PET-MAD-S 1.6 (machine-learned potential) predicts that B3 aluminum arsenide (-1% equibiaxial strain in (111)) has an elastic strain energy of 2.166 meV atom⁻¹ and a mean biaxial stress (tension positive) of -1.568 GPa. DFT-PBEsol gives FeCoPdNi (Pmmm) (-1.5% uniaxial strain along [010]) a mean atomic volume of 11.8 Å³ per atom. PBE+D3(BJ) gives ReSSe (R3m) a ρ_calc of 9.197 g/cc, a mean NN distance of 2.437 Å, a lattice constant a of 3.131 Å, a c lattice constant of 18.96 Å and a ⟨d⟩ from the Re site to its 6 NNs of 2.474 Å. DFT-PBEsol gives AuCuSn2 (P-6m2) (ε_[1-100] = -1%, uniaxial) a mean atomic volume of 20.3 Å³ per atom. DFT-r2SCAN gives a sheet of HfZrSn2Se8 (on the lattice of HfZrSn2S8) an electron band mass of 0.49 mₑ. RPBE gives Ba3Zr2S4Te3 (I4mm) a calculated band gap of 0.00 eV. DFT-PBEsol predicts that Nb2SeC (Imm2) has an E_f of -0.48 eV per atom. DFT (LDA) gives ZrMoN2 (P-3m1) (+3% biaxial strain in the (11-20) plane) (remark: doubtful) a mean magnitude of the group velocity on the Fermi surface of 3.182 10⁵ m/s. PBE+D3(BJ) predicts that Ga4Te2SeS (P3m1) (-0.8% uniaxial strain along [11-20]) has an elastic strain energy of 0.438 meV atom⁻¹ and a uniaxial stress σ (positive in tension) of -0.599 GPa. PET-MAD-S 1.6 (machine-learned potential) gives Sc2AgGeN4 (P-6m2) an E_f of -0.69 eV per atom. DFT-PBEsol gives FeCo3Pt2 (P3m1) a calculated band gap of 0.00 eV. DFT-PBEsol gives LaYO3 (P-3m1) (+3% biaxial strain in the (0001) plane) an electron band mass of 1.03 mₑ. DFT-r2SCAN gives delta-titanium hydride (remark: doubtful: the cell is unstable against strain in DFT) a stiffness matrix element C11 of 104.4 GPa, a stiffness matrix element C12 of 171.2 GPa and a stiffness matrix element C44 of -37.95 GPa. DFT-HSE06 predicts that SnSiO4 (Cmmm) (-0.5% equibiaxial strain in (001)) has a calculated minimum vertical band gap of 4.111 eV. DFT-PBE predicts that Ga3Al3N5As (Cm) has a mean atomic volume of 12.8 Å³ per atom. MACE-MPA-0 (machine-learned potential) gives monoclinic hafnia an energy per atom referenced to the Pca21 structure of -24.62 meV atom⁻¹. GFN1-xTB (tight binding) predicts that MoSSe (P-6m2) (+1.5% equibiaxial strain in (0001)) (remark: doubtful: it relaxed to a cell whose proportions differ from the given one's by over 8%) has a calculated minimum vertical band gap of 0.444 eV. HSE06@PBE predicts that an atomically thin sheet of InGaS2 has a calculated minimum vertical band gap of 2.700 eV. DFT-PBEsol gives GeSi3O8 (Immm) (ε_[010] = -1.5%, uniaxial) a uniaxial stress σ (positive in tension) of -8.416 GPa. PBE0 gives wurtzite indium nitride (+3% equibiaxial strain in (0001)) (remark: doubtful: the step to a band edge, which was taken from another method's bands, may not hold here) a calculated minimum vertical band gap of 1.189 eV. In experiments on unstrained InN (P63mc), the band gap is 0.7 eV (approximate). DFT (LDA) predicts that PdAu2Cu (P3m1) (at p = 8 GPa) has an electronic density of states near the Fermi level (within about 0.2 eV) of 0.401 states/eV per atom. DFT-PBE predicts that tantalum phosphide (TaP) (I41md) has a mean atomic volume of 15.9 Å³ per atom. DFT-r2SCAN gives ZrTi3Si4 (Pmc21) (Pmc21 order with 40% unlike pairs) a mean atomic volume of 15.5 Å³ per atom. HSE06@PBE predicts that an atomically thin sheet of gallium telluride (GaTe) has an ionisation energy of 5.67 eV. WC predicts that BaNi2GeAs (C2/m) (ordered, space group C2/m, 44% unlike pairs) has an electronic density of states near the Fermi level (within about 0.4 eV) of 0.624 states/eV per atom. EAM (force field) predicts that Fe3PtNi8 (Pmmm) (-1.5% equibiaxial strain in (001)) has a mean atomic volume of 11.1 Å³ per atom. HSE06@PBE predicts that In3AlO6 (R3) (+1.6% biaxial strain in the (0001) plane, other dimensions held) has a calculated minimum vertical band gap of 3.381 eV. DFT-PBEsol predicts that Si2GeSn (P-4m2) (+1% equibiaxial strain in (001)) has a lowest zone-centre optic mode frequency (negative when imaginary) of 70.94 1/cm. DFT (LDA) predicts that RuFeGa2 (P4/mmm) (at 6 GPa) (remark: doubtful) has a max. atomic spin moment m_s of 0.585 μB. DFT-PBEsol predicts that GeTaCSn (P3m1) has an electronic density of states near the Fermi level (within about 0.2 eV) of 0.663 states/eV per atom. PBE+D3 gives Al4Sb3P (P-43m) (ε_[111] = +2%, uniaxial) a hole effective mass m_h* harmonically averaged over directions of 0.194 mₑ, an elastic strain energy of 3.159 meV atom⁻¹ and a uniaxial stress σ (positive in tension) of 2.031 GPa. LAK predicts that Pt3Pd3GeSi2 (P-62m) (+1.2% equibiaxial strain in (0001)) has a calculated band gap of 0.00 eV.